First-principles data

Calculations on TaV2 on a 3C-SiC(110) substrate with r²SCAN with HSE06 band edges (remark: this method failed its lab check) yield an electron barrier of -0.09 eV and a hole barrier of 2.31 eV.